First-principles data

compound & space group & case & lab value & method & net spin moment [μ_B/atom] \\
\hline
Ni2KF7 & Cmmm & - & - & r²SCAN & 0.0 \\
TiCrSi4 & P2 & - & - & GGA-PBE & 0.0 \\
titanium(II) chloride & P-3m1 & - & - & LDA+U & 0.0 \\
PtCo3SiGe & Pm & lattice parameters set to Co3NiSiGe values & - & revPBE & 0.3 \\
CaCo2PAs & I4mm & - & - & TPSS & 0.2 \\
Ni6Pt3Fe2Mn & Pmm2 & (100) in-plane biaxial strain of +3.6%, no out-of-plane cell relaxation & - & AM05 & 1.2 \\
VTiO4 & I-4m2 & sheared by +4.5% between the [110] and [001] axes & - & LDA & 0.2 \\
Sn2Os2Ho & I4/mmm & - & - & GGA-PBEsol & 0.7 \\
MnFe5 & P2/m & -1% biaxial strain in the (010) plane & - & GGA-PBEsol & 1.8 \\
barium ferroniobate & Amm2 & (001) in-plane biaxial strain of -1.5%, no out-of-plane cell relaxation & - & GGA-PBE & 0.4 \\
Ni3Pt2Fe3 & P-4m2 & - & - & GGA-PBEsol & 1.4 \\
ZnNiGeO4 & Pnma & - & - & r²SCAN & 0.0 \\
B2 FeCo & - & -1.2% biaxial strain parallel to (001) & unstrained FeCo (CuZn type, Pm-3m): saturation moment per atom = 2.35 μB (0 K, ordered state) & r²SCAN & 2.4 \\
AlCoPt & P3m1 & - & - & GGA-PBEsol & 0.3 \\
FeCu2SSe2 & P3m1 & - & - & r²SCAN & 0.4 \\
NiIn2S4 & Fd-3m & - & - & r²SCAN & 0.3 \\